1. YFeF6 (C2/m): HSE06 hybrid DFT theoretical electronic band gap of a single layer 5.34 eV
2. MgBr2 (P-3m1): r2SCAN+rVV10 theoretical electronic band gap of a single layer 5.75 eV
3. Co2NbSe3 (P21/m): HSE06 hybrid DFT theoretical electronic band gap of a single layer 0.37 eV
4. ordered Sn0.5Ge0.5As0.5P0.5 (P3m1): HSE06 hybrid DFT theoretical electronic band gap of a single layer 1.48 eV
5. C5H6O7U (P2_1): HSE06 hybrid DFT theoretical electronic band gap of a single layer 4.63 eV
6. CuSb6O8(SO4)2 (P-1): HSE06 hybrid DFT theoretical electronic band gap of a single layer 2.91 eV
7. Sr2RuGa (R3m): r2SCAN+rVV10 theoretical electronic band gap of a single layer 0.00 eV
8. C8H8CoN4O2S2 (P21/c): HSE06 hybrid DFT theoretical electronic band gap of a single layer 2.61 eV
9. PbV2O6 (C2/m): HSE06 hybrid DFT theoretical electronic band gap of a single layer 3.56 eV
10. Ta5Te2 (I4/mmm): r2SCAN+rVV10 theoretical electronic band gap of a single layer 0.00 eV
11. Cu3(TeO3)2Br2 (C2/m): HSE06 hybrid DFT theoretical electronic band gap of a single layer 3.09 eV
12. LaPSe4 (P21/m): HSE06 hybrid DFT theoretical electronic band gap of a single layer 2.44 eV
13. Pb2Ti3O8 (C2/m): HSE06 hybrid DFT theoretical electronic band gap of a single layer 3.98 eV
14. SmHIBr (R3m): HSE06 hybrid DFT (remark: 4f levels left out) theoretical electronic band gap of a single layer 4.42 eV
15. FeWCl5 (C2/c): HSE06 hybrid DFT theoretical electronic band gap of a single layer 3.03 eV
16. CdICl (P2_1/m): HSE06 hybrid DFT theoretical electronic band gap of a single layer 3.95 eV